First-principles data

ordered Ge0.25Si0.75O2 in Cmmm, under biaxial strain of +1.6% in the (001) plane by rigid-ion Morse (force field) => average volume per atom 8.8 Å^3/atom